the reaction SiBr3N(CH3)2* → SiBr2N(CH3)2* + Br* on Si-terminated TaSi2(10-12) was studied in RPBE//rev-vdW-DF2 (remark: the reactant is unbound in this method, so this means little), where its transition-state energy relative to the adsorbed reactant equals 0.73 eV.

Within transition-state theory with Eckart tunneling on ωB97M-V//ωB97X-D3(BJ), the gas-phase reaction Ru(chd)(CO)2 + SiH3NHSiH3 → RuH(N(SiH3)2)(chd)(CO)2 (second reactant: a molecular model of an imide bridge; surface modeled: silicon nitride; chd: 1,3-cyclohexadiene) (remark: not checked against measurements; part of the path wasn't followed, so the barrier may be higher) is found to have a log10 of the reaction efficiency k/k_coll at 100 °C in the high-pressure limit of -14.5, a log10 of the reaction efficiency k/k_coll at 200 °C in the high-pressure limit of -13.0, a log10 of the reaction efficiency k/k_coll at 300 °C in the high-pressure limit of -11.9 and a log10 of the reaction efficiency k/k_coll at 400 °C in the high-pressure limit of -11.1.

Cr_Al in normal spinel MgAl2O4 was studied in r²SCAN, where its dNN(Cr–O) at q = +1 equals 1.91 Å, its Cr off-site displacement, q = +1 equals 0.00 Å, its dNN(Cr–O) at q = 0 equals 1.99 Å, its Cr off-site displacement, q = 0 equals 0.00 Å, its dNN(Cr–O) at q = -1 equals 2.04 Å and its Cr off-site displacement, q = -1 equals 0.00 Å.

a free-standing ZrO2 slab (parent phase: non-polar orthorhombic Pbcn, orientation: (001), cation layers: 6) (indexed on a 5.0 × 5.6 × 5.2 Å cell, bare) was studied in r2SCAN+rVV10 (remark: this method missed its lab check; the Pbcn crystal isn't quite a minimum; the film left that phase as it relaxed, and what it became depends on the search), where its percentage change from bulk in the separation of cation layers 1 and 2 (labelled from the surface inwards, mean of upper and lower faces) equals -13.1 %, its percentage change from bulk in the separation of cation layers 2 and 3 (labelled from the surface inwards, mean of upper and lower faces) equals 7.4 % and its percentage change from bulk in the separation of cation layers 3 and 4 (labelled from the surface inwards, mean of upper and lower faces) equals -11.4 %.

Within rev-vdW-DF2, ligand loss from Al(CH3CH(CH2)CH3)2I* to give Al(CH3CH(CH2)CH3)I* and CH3CH(CH2)CH3* on aluminum/scandium-terminated Al3Sc(111) (remark: this method missed its lab check; an adsorbate has partly split) is found to have a transition-state energy relative to the adsorbed reactant of 0.71 eV.

an isolated system of one neutral helium atom and one neutral silver atom (lowest electronic state found, head-on collision, by centre-of-mass energy) was studied in scalar-relativistic CCSD(T) (remark: not checked against measurements), where its r_min(E = 1000 eV) equals 0.2754 Å and its r_min(E = 3000 eV) equals 0.1552 Å.

An O atom (bonded to Ru) of intact adsorbed RuO4 on Mo(110) with one threefold-site O atom per two top-layer Mo atoms (2×1 periodicity) (coverage 0.89 per nm²) was studied in RPBE ΔSCF on r2SCAN+rVV10 geometries (remark: not checked against measurements; partly dissociated, with a bond stretched by over 18%; at best metastable, as a reacted form is lower; a bond of the surface opens), where its O 1s binding energy shift relative to O bonded to Ru in gas-phase RuO4 (work function of the adsorbate-free surface added) equals -3.78 eV.

Within LAK + Boltzmann transport, silicon-terminated MnP-type IrSi(100) with an atomically flat, uncontaminated surface (cut with its top layer 1.00 Å above the next (Ir) layer, primitive surface cell) (remark: the same calculation in r2SCAN missed its lab check on pure metals) is found to have a 1 - p (0 for a specular surface) of 0.318, a direction-averaged (ρ − ρ_bulk)·d per surface of a thick film of 6.98 μΩ cm nm, a one surface's contribution to (ρ − ρ0)d in a thick film with current along [010] of 0.36 μΩ cm nm, a one surface's contribution to (ρ − ρ0)d in a thick film with current along [001] of 13.54 μΩ cm nm, a diffuse fraction (1 − p) for the unrelaxed atomic positions, 0 for mirror-like reflection of 0.122 and an excess resistivity × film thickness per surface, thick-film limit, assuming completely diffuse surface scattering of 21.93 μΩ cm nm.